r²SCAN+SOC run on Ag6Al(0001) slab (R-3, #148), 7.0 Å thick film finished: work function = 4.59 eV
r2SCAN meta-GGA run on TaV2C2 (R-3m) finished: density of states within about 0.4 eV of the Fermi level = 0.512 states/eV per atom
r2SCAN meta-GGA run on Heusler CuRh2Sn(110) slab (Fm-3m, #225), 8.7 Å thick film finished: density of states within about 0.2 eV of the Fermi level = 0.681 states/eV per atom
HSE06+D3 run on Se2Te (C2, #5) (remark: doubtful) finished: hole mass (harmonic mean over directions) = 0.331 m_e